DFT results

Compound & Symmetry & System & Theory & Remark & Result \\
\hline
amorphous In-Ga-O with In:Ga = 3:1 & - & Ga atom (bonded to 4 O at 1.82 to 1.87 Å), defect-free, melt-quenched sample 6 & r2SCAN with semicore states & such values missed their lab check; a learned potential made the glass & ⁷¹Ga NMR quadrupolar coupling parameter C_Q -7.1 MHz \\
rock salt AlN with P on 2.08% of the anion sites & - & unstrained Al$_{48}$PN$_{47}$ supercell & HSE06 on r2SCAN+rVV10 geometries & not checked against measurements & E$_{VBM}$ − E$_{VBM}$(wurtzite), aligned at the anions 0.43 eV; shift of the conduction band minimum from its wurtzite-phase value, referenced to the anions 0.80 eV \\
amorphous Si$_3$N$_4$ with 4.3 NH$_2$/nm² and 4.3 NH/nm² & - & band of the symmetric N-H stretch of hydrogen-bonded NH2 bonded to Si (one mode per cell) at the reacting site after the step N-H* + HfCl4 → N-HfCl3* + HCl, lateral cell size 1.2 nm² & r2SCAN+rVV10 & not checked against measurements; one small patch, and a learned potential made the glass; the product may have lower forms & absolute IR intensity A per cell (E-field perpendicular to the surface) 36 km/mol \\
reaction of adsorbed MoF5 with adsorbed SiI3 to adsorbed MoF4 and adsorbed SiFI3 on Si-terminated hexagonal MoSi2(10-11) & - & - & rev-vdW-DF2 & this method missed its lab check; the surface itself rearranges; an adsorbate has partly split; the path's real top is probably higher; only an estimate, as no saddle converged & reaction barrier referenced to the separately adsorbed reactants 1.79 eV \\
praseodymium-doped Hf$_{0.5}$Zr$_{0.5}$O$_2$, monoclinic P21/c polymorph, 12.5% cation-site substitution, 3.12% of O sites vacant as compensation & - & fully relaxed Hf$_{14}$Zr$_{14}$Pr$_4$O$_{62}$ supercell, one special quasi-random structure & r2SCAN+rVV10 & not checked against measurements & B$_H$ 175 GPa; VRH shear modulus 84 GPa \\
clean AlN(10$\bar{1}$0) surface & - & ordered monolayer of the carboxylic acid C8H8O2 (R-COOH → RCOO* + H*, R = benzyl, H* on a surface anion), surface density 4.32 molecules per nm², 2 in each cell & r2SCAN+rVV10 on rev-vdW-DF2 geometries & this kind of calculation missed its lab check; such changes were mostly too negative & WF shift vs. uncoated substrate (flat-band vacuum-level step) -0.75 eV \\
Ti–O bond cleavage in Ti(OH)$_3$-OTi(OH)$_3$ (a cluster model of TiO$_2$) by HBr in aqueous solution & - & pathway with the new ligand coordinating to the metal first, 3 additional explicit waters, preformed etchant complex at 1 mol/L & PBE0-D3(BJ)/SMD//B3LYP-D4 & this method missed its lab check; no saddle was found, so a constrained structure stands in for it; includes the metal's uptake of water; the metal may hold too few waters; forms with a further bridge, which can be much lower, were left out & ΔG$_{TS2}$ relative to the free reactants (Ti-O breaking, T = 25 °C) 26.8 kJ mol⁻¹ \\
gallium(III) nitride & - & B at the Ga position paired with Be at the Ga position, charge 0, Cs symmetry, local vibrational mode: the 6th highest of 11, in a phonon gap & DFT-r2SCAN & - & fraction of the mode's kinetic energy on one N atom 1.69 Å from the defect Be atom 0.29; KE(defect Be)/KE(mode) 0.20; fraction of the mode's kinetic energy on one N atom 1.70 Å from the defect Be atom 0.12; fraction of the mode's kinetic energy on one N atom 1.71 Å from the defect Be atom 0.07; fraction of the mode's kinetic energy on one N atom 1.65 Å from the defect B atom 0.03; fraction of the mode's kinetic energy on one N atom 1.67 Å from the defect B atom 0.02 \\
amorphous In-Zn-O with In:Zn = 1:2 & - & In atom (bonded to 6 O; 2.61 Å from the defect) at interstitial H (charge +1; as a hydroxyl; nearest metals Zn at 2.3 Å, In at 2.5 Å, In at 2.6 Å, In at 2.8 Å and In at 2.9 Å) & DFT-r2SCAN & such values missed their lab check, which had only other elements; a learned potential made the glass & ¹¹⁵In quadrupolar coupling constant C_Q 76 MHz; EFG asymmetry parameter η 0.67 \\
HCOOH* → HCO* + OH* on the Mo(321) surface with 1.2 PhEt nm⁻² preadsorbed & - & 1.67 nm² cell, PhEt: ethylbenzene & rev-vdW-DF2 & this method missed its lab check on clean surfaces' barriers; any barrier to entering the layer is left out & E$_a$,app (from the gas-phase reactant) -1.58 eV \\
Ga$_2$O$_3$ in the amorphous state & - & O atom (neighbours Ga at 1.81 Å (which has 4 O), Ga at 1.85 Å (5 O), Ga at 1.96 Å (3 O); 2.5 Å from the defect) at an O vacancy (charge 0; the missing O was bonded to 2 Ga; nearest metals Ga at 1.4 Å, Ga at 1.6 Å, Ga at 2.7 Å, Ga at 3.6 Å and Ga at 3.6 Å), convolved with a 1 eV broadening function, energies calibrated on the observed peak of ZnO & r2SCAN with a full core hole & such values missed their lab check; a learned potential made the glass & E$_{onset}$ (O K-edge, σ = 0.25 Mb) 533.08 eV; O K-edge XAS centroid (528–548 eV) 539.18 eV; oxygen K-edge absorption peak energy (1st of 3 peaks) 534.4 eV; photon energy of O K-edge absorption peak 2 of 3 536.3 eV; O K-edge XAS peak energy E$_{peak}$ (3rd of 3) 544.3 eV \\
a-In–Ga–Zn–O with cation ratio In:Ga:Zn = 4:2:3 & - & O atom (bonded to 1 In and 2 Zn; 2.76 Å from the defect) at an O vacancy with one H 2.8 Å away (charge -1; as H on metal; the missing O was bonded to 3 In; the metals nearest to the vacant site are In at 1.9 Å, In at 2.0 Å, In at 2.5 Å, In at 3.1 Å and In at 3.2 Å) & HSE06 on r2SCAN geometries & such values missed their lab check; a learned potential made the glass; metals trap two of the electrons, and in HSE06 such forms are almost never as stable as charge +1 & C_Q(¹⁷O) 5.91 MHz \\
Ru(0001), with a quarter layer of O in hcp hollows (2×2) & - & band of the Ru-O stretch of O bonded to C and three Ru (2 modes per cell) at the reacting site after the step MeOH → OMe* + H* (MeOH dissociates at a bond to H), 1.0 nm² cell & rev-vdW-DF2 & not checked against measurements; the product may have lower forms & absolute IR intensity A per cell (E-field perpendicular to the surface) 1.0 km/mol \\
clean AlN(000-1)-2×2 with Al adatoms & - & neutral P atom on N's site, 1.00 nm² cell & r2SCAN+rVV10 & - & Bader charge of the P atom (in the top atomic layer (a site that bears an adatom)) -2.27 e; Bader charge of the P atom (in the top atomic layer (a threefold site)) -2.23 e; Bader charge of P in the second subsurface layer -2.30 e; q(P), Bader, 5th atomic layer -2.36 e \\
divanadium nitride & P$\bar{3}$1m & Ti diffusing interstitially & PBEsol on r2SCAN geometries & not checked against measurements & true interstitial energy above the ground-state configuration on a host lattice site 0.75 eV \\
ZnO:Na (rock salt, 8.33 cation% Na, 4.17% of O sites vacant for charge compensation) & - & fully relaxed Zn$_{44}$Na$_4$O$_{46}$ supercell, one special quasi-random structure & DFT (LDA) & not checked against measurements & lattice parameter a 4.231 Å \\